We ran GGA-PBE on a neutral missing nitrogen atom (V_N) (site 1 of 2) in Nb2Li16N8O (No. 148) (27-atom cell, from the pure elements) and found that its formation energy is 4.2 eV.
We ran SevenNet-0 (machine-learned potential) on a neutral Cu vacancy in LaCuOTe (P4/nmm) (32-atom cell, from the pure elements) and found that its formation energy is -0.2 eV.